Computed values

With PET-OMAD-S+D3(BJ) (machine-learned potential), we obtain for a neutral carbon interstitial in monoclinic CaCH₂O₃Cl (C2/m, #12) (32-atom simulation cell, with respect to the elemental phases) a defect formation energy of 4.3 eV. With RPBE, we obtain for a neutral vacancy on the gallium sublattice (site 2 of 2) in monoclinic Ga₂InSc₃N₆ (Cm, #8) (24-atom simulation cell, with respect to the elemental phases) (remark: doubtful: it includes the strain energy of another functional's geometry) a defect formation energy of 5.4 eV. With r²SCAN, we obtain for a neutral vacancy on the silicon sublattice (site 4 of 4) in monoclinic IrTi₃Si₄ (Pm, #6) (32-atom simulation cell, with respect to the elemental phases) a defect formation energy of 1.6 eV. Calculations on a neutral vacancy on the carbon sublattice (site 1 of 3) in rhombohedral Ti₈C₅ (R3̄m, #166) (titanium-rich, 26 atoms/cell) with r²SCAN yield a defect formation energy of 0.8 eV. With SevenNet-l3i5 (machine-learned potential), we obtain for a neutral vacancy on the nickel sublattice (next to 2 Fe, 2 Mn, 4 Ni and 4 Pd) in monoclinic Ni₆Pd₃Fe₂Mn (Pm, #6) (24-atom simulation cell, with respect to the elemental phases) a defect formation energy of 0.9 eV. With PBEsol, we obtain for neutral germanium on the silicon site (next to 1 Ge and 3 Sn) in trigonal Si₄Ge₃Sn (P3m1, #156) (32-atom simulation cell, with respect to the elemental phases) a defect formation energy of -0.1 eV. Calculations on neutral gallium on the germanium site (site 1 of 2) in trigonal GaGe₂SbTe₅ (P3m1, #156) (36-atom simulation cell, with respect to the elemental phases) with PET-MAD-S 1.6 (machine-learned potential) (remark: doubtful: it includes the strain energy of another functional's geometry) yield a defect formation energy of -0.4 eV. Calculations on the neutral fluorine interstitial in rhombohedral MoWS₄ (R3m, #160) (24-atom simulation cell, with respect to the elemental phases) with rev-vdW-DF2 (remark: doubtful: it includes the strain energy of another functional's geometry) yield a defect formation energy of 0.2 eV. Calculations on a neutral magnesium interstitial in rhombohedral Sn₂CdMgO₆ (R3, #146) (40-atom simulation cell, with respect to the elemental phases) with r²SCAN+D3(BJ) (remark: doubtful: it includes the strain energy of another functional's geometry) yield a defect formation energy of 0.3 eV. Calculations on a neutral F interstitial in Sn2GeSi3N8 (Imm2) (28-atom cell, from the pure elements) with SevenNet-l3i5 (machine-learned potential) yield a defect formation energy of -1.2 eV. Calculations on a neutral Cu vacancy (site 6 of 6) in Cu6SeS5 (P3m1) (36-atom cell, from the pure elements) with r²SCAN yield a defect formation energy of 1.0 eV. Calculations on neutral niobium on the tungsten site in orthorhombic WNbSi₄ (Cmmm, #65) (36-atom simulation cell, with respect to the elemental phases) with PBEsol yield a defect formation energy of -0.3 eV. Calculations on a neutral W-on-Se antisite in a sheet of WSeTe (36-atom cell, from the pure elements) with MACE-MPA-0 (machine-learned potential) yield a defect formation energy of 4.3 eV. With r²SCAN+SOC, we obtain for a neutral vacancy on the selenium sublattice in tetragonal ThSbSe (P4/nmm, #129) (24-atom simulation cell, with respect to the elemental phases) (remark: doubtful: it includes the strain energy of another functional's geometry) a defect formation energy of 4.6 eV. With MACE-MPA-0 (machine-learned potential), we obtain for a neutral vacancy on the oxygen sublattice (site 2 of 2) in tetragonal Os₄RbCsO₁₂ (I4̄m2, #119) (36-atom simulation cell, with respect to the elemental phases) a defect formation energy of 3.2 eV. Calculations on the neutral lithium interstitial in cubic AlAs (arsenic-rich, 32 atoms/cell) with PET-OMat-S (machine-learned potential) yield a defect formation energy of -0.3 eV. Calculations on a neutral Bi-on-Se antisite (3-fold site) in BiSbSeTe2 (P1) (30-atom cell, from the pure elements) with r²SCAN (remark: doubtful: it includes the strain energy of another functional's geometry) yield a defect formation energy of 1.1 eV. With PBE, we obtain for a neutral Ti vacancy in BaSrTi2O6 (Imm2) (30-atom cell, from the pure elements) a defect formation energy of 14.3 eV. Calculations on a neutral Re vacancy (site 1 of 2) in ZrRe2 (P63/mmc) (36-atom cell, Re-rich) with PET-OMat-S (machine-learned potential) yield a defect formation energy of 2.9 eV. Calculations on a neutral vacancy on the cadmium sublattice (site 1 of 2) in tetragonal Cd₆HfCa (P4/mmm, #123) (32-atom simulation cell, with respect to the elemental phases) with PET-OMat-S (machine-learned potential) yield a defect formation energy of 1.0 eV. With PBEsol, we obtain for a neutral vacancy on the nitrogen sublattice in δ′-NbN (nitrogen-rich, 36 atoms/cell) a defect formation energy of 3.2 eV. With PBE, we obtain for neutral zirconium on the molybdenum site in hexagonal MoZrSe₄ (P6̄m2, #187) (24-atom simulation cell, with respect to the elemental phases) (remark: doubtful: it includes the strain energy of another functional's geometry) a defect formation energy of -1.3 eV. Calculations on neutral aluminum on the gallium site (site 4 of 4) in monoclinic AlGa₄In₃As₈ (Pm, #6) (32-atom simulation cell, with respect to the elemental phases) with LDA (remark: doubtful: it includes the strain energy of another functional's geometry) yield a defect formation energy of -0.3 eV. With PBE+D3, we obtain for neutral sulfur on the selenium site (site 2 of 2) in monoclinic Cd₆S₃Se₂Te (Cm, #8) (36-atom simulation cell, with respect to the elemental phases) (remark: doubtful: it includes the strain energy of another functional's geometry) a defect formation energy of -0.3 eV.